DFT results

We ran HSE06 on r²SCAN geometries on an H atom (no metal; nearest O at 2.88 and 2.93 Å; H at 0.767 Å) at an O vacancy holding two H (charge +1; as H2; the missing O was bonded to 1 In, 1 Ga and 1 Zn; nearest metals In at 2.1 Å, Zn at 2.4 Å, Zn at 2.9 Å, Ga at 3.0 Å and Ga at 3.2 Å) in amorphous InGaZnO4 (cooled at 3 K/ps) (remark: not checked against measurements; a learned potential made the glass; it may ionize in a larger cell; this form is never the stable one in HSE06) and found that its isotropic ¹H hyperfine coupling is -29.7 MHz, its principal ¹H hyperfine value (smallest in size) is -4.3 MHz, its principal ¹H hyperfine value (middle in size) is -42.0 MHz and its principal ¹H hyperfine value (largest in size) is -42.7 MHz.